- amorphous InGaZnO4 (cooled at 3 K/ps), O atom (bonded to 2 In, 1 Ga and 1 Zn; to 1 In, 1 Ga and 1 Zn without the defect; 2.44 Å from the defect) at interstitial H (charge -1; as H on metal; nearest metals In at 1.8 Å, Zn at 1.9 Å, Zn at 2.1 Å, Zn at 2.3 Å and In at 3.2 Å): r²SCAN (remark: not checked against measurements; a learned potential made the glass; usually not the lowest form at this charge; includes a lasting rearrangement of the glass; without the cell's charged background, about 0.2 eV higher per unit of positive charge; with the core hole its sign may differ) initial-state O 1s binding-energy shift (relative to its element's mean in the defect-free film) -0.12 eV, initial-state O 1s binding-energy shift (relative to the same atom without the defect) 0.13 eV